Computed values

Calculations on the (1 1 0) facet of HoOH [F-43m] (3.7 Å film) with BEEF-vdW yield a magnetic moment of 1.33 μB per atom.

Calculations on the (1 1 0) facet of MnFe2Ni3 [Amm2] (4.9 Å film) with hybrid DFT (HSE06) yield a magnetic moment of 2.16 μB per atom.

Calculations on the (110) surface of Rh4Co [I4/m] (12.5 Å film) with r²SCAN+rVV10 yield a magnetic moment of 0.92 μB per atom.

With BEEF-vdW, we obtain for Pt2NiAg [R-3m] a magnetic moment of 0.28 μB per atom.

With vdW-DF2, we obtain for NbCr2Se6 [C2/m] a magnetic moment of 0.57 μB per atom.

Calculations on NbCo3 [Fmmm] with DFT (r2SCAN) yield a magnetic moment of 0.73 μB per atom. In the lab, NbCo3 (C15, Fd-3m) shows a saturation moment per atom of 0.128 μB.

With DFT (r2SCAN), we obtain for a (0001)-oriented slab of EuHg3 (about 8 Å thick, with La for the outermost Eu) a magnetic moment of 0.62 μB per atom.

With DFT (PBEsol), we obtain for a (010)-oriented slab of CaMgO2 (about 9 Å thick, with Cu for the outermost Mg) a magnetic moment of 0.12 μB per atom.

With HSE12s, we obtain for the (1 0 0) facet of Ta5Co [C2/m] (4.8 Å film) a magnetic moment of 0.46 μB per atom.

With DFT (LDA), we obtain for Cs2NiCl5 [I4mm] a magnetic moment of 0.12 μB per atom.

With LDA+U, we obtain for NdCu2In [Fm-3m] a magnetic moment of 0.95 μB per atom.

With hybrid DFT (HSE06), we obtain for Cs2ReFBr5 [I4mm] (remark: not the ground state) a magnetic moment of 0.33 μB per atom.

Calculations on Pd2PtNi5 [Cmmm] with DFT (PBEsol) yield a magnetic moment of 0.54 μB per atom.

With SCAN+rVV10, we obtain for Mn2Fe3Ni2 [C2/m] (remark: not the ground state) a magnetic moment of 2.14 μB per atom.

With DFT (r2SCAN), we obtain for FeRhCo2 [I-4m2] a magnetic moment of 1.91 μB per atom.

Calculations on the (1 0 0) facet of CuNb2O6 [P-1] (14.6 Å film) with r²SCAN+D3(BJ) (remark: not the ground state) yield a magnetic moment of 0.11 μB per atom.

With DFT (PBEsol), we obtain for the (001) surface of MnGeO3 [C2/c] (7.7 Å film) (remark: not the ground state) a magnetic moment of 0.99 μB per atom.

Calculations on the (0 0 1) facet of Mn2Pt6Ni [Fmmm] (5.8 Å film) with DFT (PBEsol) (remark: not the ground state) yield a magnetic moment of 0.93 μB per atom.

With GAM, we obtain for K2NaCrH6 [Fm-3m] a magnetic moment of 0.30 μB per atom.

With HSE03, we obtain for Mn2Fe4CoNi2Pd3 [Pmm2] a magnetic moment of 2.08 μB per atom.

With DFT (PBEsol), we obtain for the (100) surface of LaMnRuP2 [I-4m2] (6.0 Å film) (remark: doubtful) a magnetic moment of 0.20 μB per atom.

Calculations on the (11-20) surface of Li2UN2 [P-3m1] (3.4 Å film) with HSEsol yield a magnetic moment of 0.40 μB per atom.

With DFT (r2SCAN), we obtain for the (1 0 0) facet of Fe2Pd8Ag [C2/m] (13.2 Å film) a magnetic moment of 0.85 μB per atom.

Calculations on a (0001) film of Li2NiO2 (about 10 Å thick, with Na for the outermost Li) with DFT (r2SCAN) yield a magnetic moment of 0.38 μB per atom.

Calculations on BaSrCaRuO6 [F-43m] with HSEsol (remark: not the ground state) yield a magnetic moment of 0.20 μB per atom.

With hybrid DFT (HSE06), we obtain for Ir4Ni4Pd [I4/mmm] a magnetic moment of 0.70 μB per atom.

Calculations on Nb5CrRuPd [Pmm2] with DFT (PBEsol) yield a magnetic moment of 0.15 μB per atom.

With DFT (PBEsol), we obtain for the (10-10) facet of NbWMn4 [P-3m1] (4.1 Å film) (remark: doubtful) a magnetic moment of 0.39 μB per atom.

Calculations on the (1 0 0) facet of LaCoSb2 [P4/nmm] (6.5 Å film) with DFT (r2SCAN) yield a magnetic moment of 0.50 μB per atom.

Calculations on CsCl-type TmCd [Pm-3m] with DFT (LDA) yield a magnetic moment of 0.69 μB per atom.

With HLE16, we obtain for a sheet of MnPt2Se6 [C2/m] (2 layers) a magnetic moment of 0.33 μB per atom.

With hybrid DFT (HSE06), we obtain for Mg3Sc4Rh [P4/mmm] (remark: doubtful) a magnetic moment of 0.02 μB per atom.